Calculations on gaseous SbMe2(NiPr2)⁻ (doublet, anion of: (diisopropylamido)dimethylantimony) with ωB97X-D3(BJ) (remark: the ion is at best metastable) yield a zero-point energy E<sub>ZP</sub> of 7.194 eV.
With ωB97X-D3(BJ), we obtain for gaseous Ti(NHtBu)(OMe)3⁻ (doublet, anion of: (tert-butylamido)trimethoxotitanium) a zero-point energy E<sub>ZP</sub> of 7.072 eV.